* GaAl$_{3}$As$_{2}$Sb$_{2}$ (space group P3m1), mercury substitutional on gallium (Hg$_{Ga}$), 1 in 4: vdW-DF3-opt2 calculated E$_{LUMO}$ − E$_{HOMO}$ 0.000 eV
* ordered ZrBr$_{0.5}$Cl$_{2.5}$ (space group Amm2), selenium substitutional on chlorine (Se$_{Cl}$) (site 1 of 3), 1 in 20: r2SCAN+rVV10 (remark: doubtful: a missing or small moment may come from starting with too little spin, or none) calculated E$_{LUMO}$ − E$_{HOMO}$ 0.000 eV